monoclinic ordered Zr0.5Ti0.5S3 (Pm) by r²SCAN+rVV10 -> rms displacement at 298 K (S, a) 0.097 Å, rms displacement at 298 K (S, b) 0.102 Å, rms displacement at 298 K (S, c) 0.102 Å
Ruddlesden-Popper Sr2HfO4, hole carriers by HSE06+SOC -> Seebeck coefficient at 900 K (doping 1e+18 per cm³) 812 μV/K, Seebeck coefficient at 900 K (doping 1e+19 per cm³) 614 μV/K, Seebeck coefficient at 900 K (doping 1e+20 per cm³) 416 μV/K, Seebeck coefficient at 900 K (doping 1e+21 per cm³) 227 μV/K
hexagonal ThRh2 (P63/mmc) by DFT-r2SCAN -> rms displacement at 298 K (Th, c) 0.082 Å, rms displacement at 298 K (Th, perpendicular to c) 0.094 Å, rms displacement at 298 K (Rh, c) 0.088 Å, rms displacement at 298 K (Rh, perpendicular to c) 0.110 Å
monoclinic Cu2HgSnTe3Se (Cm), hole carriers by r²SCAN+SOC (remark: The undoped crystal's own electrons and holes change the coefficient by 10 μV/K or more up to 10²⁰ per cm³ at 300 K, up to 10²⁰ at 600 K and up to 10²⁰ at 900 K, and the second set's often at heavier doping and lower temperature too. Those values, of which some even have their sign reversed, hang on the overlap, and on giving electrons and holes the same relaxation time. r2SCAN can close a real gap. HSE06 gives these bands a gap of 0.15 eV) -> Seebeck coefficient at 600 K (doping 1e+18 per cm³) -8 μV/K, Seebeck coefficient at 600 K (doping 1e+19 per cm³) -1 μV/K, Seebeck coefficient at 600 K (doping 1e+20 per cm³) 51 μV/K, Seebeck coefficient at 600 K (doping 1e+21 per cm³) 77 μV/K
trigonal AgCoRhF6 (P312) by r²SCAN+U -> mean phonon frequency (Ag) 89 cm-1, mean phonon frequency (Co) 209 cm-1, mean phonon frequency (Rh) 250 cm-1, mean phonon frequency (F) 308 cm-1
tetragonal ordered In0.5Al0.5Sb (P-4m2), evaluated at temperature T = 600 K by r²SCAN+rVV10 -> lattice thermal conductivity 6.8 W/(m K), isotopically pure lattice thermal conductivity 6.8 W/(m K), lattice thermal conductivity in 100 nm grains 3.5 W/(m K), lattice thermal diffusivity 5.3 mm²/s, isochoric heat capacity 1.28 MJ/(m³ K), heat capacity weighted anharmonic linewidth percent of frequency 1.5
triclinic BaBiO(AsO4) (P-1) by DFT-r2SCAN -> strongest infrared line 719 cm-1, strongest infrared line's intensity 1181 km/mol, total infrared intensity 5416 km/mol, highest polar longitudinal frequency 871 cm-1
Be2SeS (I-42d), holes by HSE06+SOC -> Seebeck coefficient at 300 K (doping 1e+18 per cm³) 502 μV/K, Seebeck coefficient at 300 K (doping 1e+19 per cm³) 310 μV/K, Seebeck coefficient at 300 K (doping 1e+20 per cm³) 148 μV/K, Seebeck coefficient at 300 K (doping 1e+21 per cm³) 53 μV/K